Simulation summary

Formula, Case, Theory, Result
zinc blende AlN with Be on 12.5% of the cation sites and Sn on 12.5% of the cation sites, "stress-free, one quasi-random Al36Be6Sn6N48 cell", r²SCAN+rVV10, effective coordination number around Al 4.0; mean bond length at Al sites 1.891 angstrom; effective coordination number around Sn 4.0; mean bond length at Sn sites 2.042 angstrom; effective coordination number around Be 3.9; mean bond length at Be sites 1.825 angstrom
"layered hexagonal phase of AlN with an yttrium cation fraction of 33.3%, constrained to stay flat", "+1% biaxial strain relative to the wurtzite phase's (0001) plane, one Al32Y16N48 SQS cell", r²SCAN+rVV10, effective coordination number around Al 3.5; mean bond length at Al sites 1.880 angstrom; effective coordination number around Y 4.3; mean bond length at Y sites 2.205 angstrom; effective coordination number around N 3.1; mean bond length at N sites 1.926 angstrom
"layered hexagonal AlN alloyed with Sr and Si (8.33% and 8.33% of the cation sublattice, respectively), flat layers imposed", "no applied stress, one SQS realization with cell contents Al40Sr4Si4N48", r²SCAN+rVV10, effective coordination number around Al 4.3; mean bond length at Al sites 1.950 angstrom; effective coordination number around Sr 4.9; mean bond length at Sr sites 2.304 angstrom; effective coordination number around Si 4.8; mean bond length at Si sites 1.871 angstrom
"layered hexagonal AlN alloyed with Ca and Si (16.7% and 16.7% of the cation sublattice, respectively), flat layers imposed", "-1% biaxial strain relative to the wurtzite phase's (0001) plane, one Al32Ca8Si8N48 SQS cell", r²SCAN+rVV10, effective coordination number around Al 3.5; mean bond length at Al sites 1.835 angstrom; effective coordination number around Ca 4.3; mean bond length at Ca sites 2.223 angstrom; effective coordination number around Si 3.7; mean bond length at Si sites 1.728 angstrom